First-principles data

[HSE06 ΔSCF on r²SCAN+rVV10 geometries] beta-Ga2O3 (010) (clean surface), surface Ga atom (bonded to 5 O; 1.7 Å below the adsorbate-free surface's top heavy atom) beside reacted TaCl5 (split into Cl4Ta (on Ga and O) and Cl (on Ga)), 0.73 nm⁻² coverage (remark: its lab check passed, but had no case like this; the surface is metastable, as it has a lower form; its calibration, in a metal, may not carry over; other products may be lower): BE(Ga 2p3/2) relative to E_vac of the surface prior to adsorption (single-line experimental calibration) = 1123.66 eV
[HSE06 ΔSCF on r²SCAN+rVV10 geometries] GaN(10-10) (clean surface), surface Ga atom (bonded to 3 N, and to Cl of the adsorbate; level with the adsorbate-free surface's top heavy atom) beside reacted HCl (split into Cl (on Ga) and H (on N)), 1.01 nm⁻² coverage (remark: its lab check passed, but had no case like this; its calibration, in a metal, may not carry over; other products may be lower): BE(Ga 2p3/2) relative to E_vac of the surface prior to adsorption (single-line experimental calibration) = 1122.13 eV